Computed values

r²SCAN, for one domain at 0 K gives strontium molybdenum oxide (Sr₃MoO₆) (space group Cmc2₁) a size of the longitudinal piezoelectric coefficient d along c of 7.4 pC/N.

r²SCAN+D4 gives Bi₂Sb₂Se₃ (space group R3̄m) a shear modulus of 19 GPa and a Young's modulus of 49 GPa.

linear response in r²SCAN predicts that TcCuAl₂ intermetallic (space group Fm3̄m) has an electron-phonon coupling λ of 0.38.

r²SCAN+rVV10, from the Fermi surface gives Cu3AsSe4 (space group I-42m) a mean plasma frequency of 1.89 eV.

r2SCAN meta-GGA predicts that Ca3AgSn3 (space group C2/m) has a net magnetic moment of 0.00 μB per atom.

r2SCAN meta-GGA predicts that lanthanum nickel germanide (La₃Ni₂Ge₂) (space group Immm) has a calculated band gap of 0.00 eV.

r2SCAN meta-GGA gives cesium sodium hafnium telluride (CsNaHfTe₃) (space group C2/c) a density of 5.03 g/cm³, an energy above competing phases of 24 meV/atom and a cohesive energy of 3.65 eV/atom.

r²SCAN+rVV10 gives K₄ZnBi₂ intermetallic (space group R3̄m) a formation energy of -0.46 eV per atom.

r²SCAN with independent particles and HSE06's gap, at 589 nm gives Al₂GeS (space group I4̄2d) (gap: HSE06, wavelength: 589, thickness: 500) a refractive index at 589 nm, if that lies below the direct gap of 3.364 and a birefringence at 589 nm, if that lies below the direct gap of 0.106.

HSE06 hybrid DFT gives germanium ditelluride (space group P2₁/c) a calculated least direct gap of 1.27 eV.

r²SCAN+rVV10 gives CaOS₂V (space group C2/m) a density of 3.55 g/cm³, an energy above competing phases of 67 meV/atom, a cohesive energy of 5.29 eV/atom and a states at Fermi level of 0.16 per eV per atom.

r2SCAN meta-GGA predicts that the (1 2 3) facet of magnesium rhodium germanide (Mg₅Rh₆Ge) (space group Immm) has a work function of 4.34 eV.

DFT (HSE06) predicts that pyrophanite (MnTiO3) (space group R-3) (start: HSE06) has a band gap of the HSE06 run from which G0W0 starts of 3.58 eV.

r2SCAN meta-GGA predicts that the (0 0 1) facet of calcium nickel ruthenium carbide (Ca₄Ni₂RuC₅) (space group C2) (no spin) has a surface energy of 0.79 J/m².

r²SCAN, with independent particles predicts that lanthanum tin oxide (La₄Sn₂O) (space group I4/mmm) has a film's extinction coefficient k at 365 nm of 2.06 and a film's refractive index n at 365 nm of 2.14.

r²SCAN+rVV10 gives AsCuGa₂Te₂ (space group I4̄m2) a lattice thermal conductivity in its best direction at 300 K by the Boltzmann equation in r2SCAN of 16.02 W/(m K).

r2SCAN meta-GGA gives copper tin telluride (Cu₅Sn₂Te₇) (space group C2) a density of 6.13 g/cm³, an energy above competing phases of -20 meV/atom, a cohesive energy of 3.17 eV/atom and a states at Fermi level of 0.29 per eV per atom.

r²SCAN, with HSE06's ε∞ predicts that magnesium iridium oxide (Mg₃IrO₆) (space group R3̄) has a highest vibration at Γ, with the longitudinal shift of 786 cm⁻¹ and a static birefringence of 0.557.

r2SCAN meta-GGA gives Ti₃Ru intermetallic (space group Immm) a spread of the superconducting gap over the Fermi surface in r2SCAN, with any correction for spin-orbit coupling of 87 %, a London penetration depth without defects in r2SCAN, with any correction for spin-orbit coupling of 63 nm, a coherence length without defects in r2SCAN, with any correction for spin-orbit coupling of 41 nm, a product of λ and the phonons' mean square energy of 388.4 meV² and a logarithmic mean energy of the phonons that couple in r2SCAN, with any correction for spin-orbit coupling of 22.1 meV.

r2SCAN meta-GGA gives ClGe₂La₃ (space group C2/m) a formation energy of -1.40 eV per atom.

anisotropic Eliashberg theory in r²SCAN predicts that orthorhombic CaNbO₃ has a superconducting temperature by anisotropic Eliashberg theory in r2SCAN, with any correction for spin-orbit coupling of 0.2 K.

r2SCAN meta-GGA predicts that strontium copper phosphide (Sr₂Cu₆P₅) (space group I4/mmm) has a net magnetic moment of 0.00 μB per atom.

r2SCAN meta-GGA predicts that magnesium tungsten nitride (Mg₃WN₄) (space group Pmn2₁) has a calculated band gap of 4.12 eV.

r2SCAN meta-GGA gives As₃KSi₃ (space group Pbam) a lattice thermal conductivity along a at 300 K by the Boltzmann equation in r2SCAN of 1.27 W/(m K), a lattice thermal conductivity along b at 300 K by the Boltzmann equation in r2SCAN of 0.54 W/(m K), a lattice thermal conductivity along c at 300 K by the Boltzmann equation in r2SCAN of 5.94 W/(m K), a free path beyond which half of the heat is carried at 300 K by the Boltzmann equation in r2SCAN of 16.2 nm, a mean lattice thermal conductivity with one isotope of each element at 300 K by the Boltzmann equation in r2SCAN of 2.63 W/(m K) and a share of the heat-carrying phonons' scattering that is by four-phonon collisions at 300 K by the Boltzmann equation in r2SCAN of 11.2 %.

r2SCAN meta-GGA predicts that CuGaTeSe (space group I212121) has a volume of 24.5 Å³ per atom.

r2SCAN meta-GGA predicts that stannite Cu2HgGeTe4 (space group I-42m) has a formation energy of -0.15 eV per atom.

HSE06 hybrid DFT gives beta-trilithium tantalate an electronic permittivity of 3.44, a lowest optical vibration at Γ of 99 cm⁻¹ and a highest vibration at Γ, with the longitudinal shift of 843 cm⁻¹.

r²SCAN+U predicts that TbNi(SO4)(OH)3 (space group Pnma) has a shear modulus of 43 GPa and a Young's modulus of 110 GPa.

r2SCAN meta-GGA gives the (3 1 0) facet of BS₄Y₅ (space group I4/m) a surface energy of 0.84 J/m².

r²SCAN+U gives GeO₄V (space group I4₁md) a free path beyond which half of the heat is carried at 300 K by the Boltzmann equation in r2SCAN+U of 48.5 nm and a share of the heat-carrying phonons' scattering that is by four-phonon collisions at 300 K by the Boltzmann equation in r2SCAN+U of 3.9 %.

r2SCAN meta-GGA predicts that L12 titanium trialuminide has a volume of 15.5 Å³ per atom.

r2SCAN meta-GGA gives the (202̄3) facet of thallium scandium sulfide (TlSc₄S₃) (space group P6₃/mmc) a surface energy of 1.08 J/m².